Relaxed structures from a DFT study of the aqueous cleavage of the In-As bond of In(OH)2(H2O)-AsH2 (a cluster model of InAs) by water; 1 further explicit water, hydrolysis

They can include metastable forms and fragments. Learned potentials proposed many of the starting structures.

The reactants' complex (1 As, 10 H, 1 In and 5 O atoms, singlet), relaxed in B3LYP-D4 in a continuum of water:
17
pbc="F F F"
O -1.487 -0.652 1.26
In -0.533 -0.674 -0.614
O 0.239 1.454 -0.327
O 1.326 -1.492 -0.066
As -1.712 -0.914 -2.905
O -1.171 1.895 1.941
O 2.805 0.704 0.087
H -2.414 -0.918 1.165
H -0.18 1.789 0.511
H 1.626 -2.116 -0.745
H 2.369 -0.2 0.067
H -2.575 -2.063 -2.387
H -0.63 -1.866 -3.412
H -0.652 1.952 2.757
H -1.363 0.918 1.813
H 1.212 1.372 -0.135
H 3.139 0.811 0.991

The products' complex (1 As, 10 H, 1 In and 5 O atoms, singlet), relaxed in B3LYP-D4 in a continuum of water:
17
pbc="F F F"
O 2.342 1.212 -0.597
In 1.612 -0.485 0.282
O 2.941 -2.015 0.565
O 0.217 -0.354 1.803
As -1.101 2.254 -0.476
O -1.89 -1.324 0.439
O 0.187 -1.37 -1.203
H 1.584 1.815 -0.693
H 3.743 -1.838 0.05
H -1.229 -0.913 1.065
H 0.094 0.578 2.043
H -1.981 1.246 -1.202
H -1.967 3.442 -0.884
H -1.823 2.066 0.852
H -2.474 -0.594 0.178
H -0.696 -1.456 -0.73
H 0.44 -2.263 -1.492

An intermediate (1 As, 10 H, 1 In and 5 O atoms, singlet), relaxed in B3LYP-D4 in a continuum of water:
17
pbc="F F F"
O 2.24 2.311 -1.015
In 0.912 0.795 -0.575
O 0.077 -0.163 -2.221
O 1.909 -0.768 0.363
As -1.105 1.576 0.974
O -1.747 -1.729 -0.862
O -0.044 -2.323 1.315
H 1.759 3.151 -1.08
H -0.352 0.487 -2.799
H 0.732 -1.774 1.002
H 2.495 -0.425 1.055
H -2.393 1.854 0.259
H -0.899 2.823 1.78
H -1.197 -1.979 -0.087
H -1.139 -1.175 -1.411
H 0.268 -3.239 1.289
H -1.516 0.577 2.014

An intermediate (1 As, 10 H, 1 In and 5 O atoms, singlet), relaxed in B3LYP-D4 in a continuum of water:
17
pbc="F F F"
O 0.499 0.393 1.459
In -0.19 0.095 -0.499
O -2.314 0.619 0.323
O -1.029 -1.753 -0.941
As 2.362 -0.531 -1.513
O -1.685 0.319 2.927
O -0.466 1.763 -1.7
H 1.297 -0.133 1.616
H -2.272 0.542 1.316
H -1.872 -0.576 3.247
H -0.772 0.272 2.511
H 3.532 0.312 -1.072
H 2.579 -0.487 -3.004
H 2.928 -1.899 -1.225
H -2.558 1.54 0.138
H -0.337 -2.331 -1.296
H 0.299 1.853 -2.288

The products' complex (1 As, 10 H, 1 In and 5 O atoms, singlet), relaxed in B3LYP-D4 in a continuum of water:
17
pbc="F F F"
O 1.607 -0.066 -0.908
In -0.277 0.777 -0.809
O -1.336 1.281 -2.504
O -1.108 1.183 1.039
As 0.288 -2.321 1.889
O 0.8 2.867 -0.893
O -1.373 -1.289 -0.894
H 1.575 -0.935 -0.479
H -1.01 2.125 -2.852
H 1.446 2.983 -0.176
H -0.938 0.425 1.62
H 0.237 -3.459 2.899
H 0.276 -1.23 2.95
H 1.806 -2.341 1.774
H 0.187 3.617 -0.809
H -1.021 -1.825 -0.15
H -1.159 -1.793 -1.697
